formula  symmetry  method  crystallographic density D_x [g/cm3]  formation energy ΔE_cp relative to the most competing phases [meV atom⁻¹]  cohesive energy per atom [eV atom⁻¹]
Ag₂HgSiSe₄  I4̄2m  DFT-r2SCAN  6.10  15  2.94